Calculated properties

compound & space group & system & theory & remark & result & observed \\
\hline
Bi₂Te₃ & R3̄m & +1.5% biaxial strain in the (0001) plane, other dimensions held & MS2 & doubtful: the gap is so narrow that the bands may be inverted & me* 0.09 m0 & unstrained Bi2Te3 (tetradymite, R-3m): electron mass = 0.58 m_e (density-of-states) \\
ordered PtS₀.₅Se₁.₅ & P3̄m1 & P-3m1 order with 12% unlike pairs & r2SCAN & - & electronic DOS in a window of about ±0.4 eV centered on the Fermi energy 0.183 states/eV per atom & - \\